{"compound": "orthorhombic barium indium phosphide (BaIn₄P)", "space_group": "Cmcm, #63", "method": "r²SCAN, from the optical spectrum", "plasma frequency ωp of the free electrons [eV]": 4.71}
{"compound": "Sc2NCl2", "space_group": "P-3m1", "method": "r²SCAN", "r2SCAN resistivity of a square wire of width 8 nm at 300 K [μΩ-cm]": 38.0}
{"compound": "hexagonal lithium magnesium silicide (LiMgSi)", "space_group": "P6̄2m, #189", "method": "r²SCAN", "D_calc [g/cm³]": 1.96, "E_compound − E_competing phases [meV/atom]": 66, "atomisation energy per atom [eV per atom]": 2.82, "DOS at the Fermi level [per eV per atom]": 0.21}
{"compound": "hexagonal Ti₄PbC₂Bi", "space_group": "P6̄m2, #187", "method": "isotropic Eliashberg theory in PBEsol", "superconducting Tc within the isotropic approximation to Eliashberg theory [K]": 0.0}
{"compound": "cubic Fe₂RuAl intermetallic", "space_group": "F4̄3m, #216", "method": "r²SCAN", "largest local moment [Bohr magnetons]": 2.92, "spontaneous magnetization [T]": 1.36, "magnitude of the spin polarization at the Fermi level [%]": 58, "ferromagnetic stabilization energy relative to the lowest competing magnetic order [meV per magnetic atom]": 31}
{"compound": "tetragonal magnesium iron cobalt silicide (MgFe₂Co₂Si₃)", "space_group": "P4̄m2, #115", "method": "r²SCAN", "largest local moment [Bohr magnetons]": 0.83, "spontaneous magnetization [T]": 0.00, "magnitude of the spin polarization at the Fermi level [%]": 0.0, "ferromagnetic stabilization energy relative to the lowest competing magnetic order [meV per magnetic atom]": -33.6}
{"compound": "Sr(SCN)2", "space_group": "C2/m", "method": "HSE06, on the structure from r²SCAN+rVV10, of the electrons alone, at long wavelengths", "HSE06 refractive index": 1.794, "HSE06 birefringence": 0.494}
{"compound": "cubic potassium hexaboride", "space_group": "Pm3̄m, #221", "method": "PBEsol", "thermal pressure coefficient at 300 K (PBEsol) [MPa/K]": 1.92}
{"compound": "trigonal potassium hydride (K₄H)", "space_group": "P3̄m1, #164", "method": "r²SCAN", "resistivity ρ at 300 K [μΩ-cm]": 11.2}
{"compound": "Rb2AgSbCl6", "space_group": "Fm-3m", "method": "HSE06", "calculated E_gap [eV]": 2.10}
{"compound": "NbRuAs", "space_group": "P-62m", "method": "r²SCAN", "formation energy [eV per atom]": -0.49}
{"compound": "Ga2Te3", "space_group": "Cc", "experiment": "Ga2Te3 (F-43m): band gap 1.3 eV", "method": "GW (G₀W₀@r²SCAN)", "calculated E_gap [eV]": 1.60}